Simulation summary

compound  symmetry  system  method  computed gap between the highest occupied and lowest unoccupied levels [eV]  net spin magnetic moment per cell [μ_B]  maximum site-projected spin moment [μ_B]
GeS2  Fdd2  Mg substituting for Ge (site 1 of 2), 1 in 12  DD-RSH-CAM  2.149  2  0.362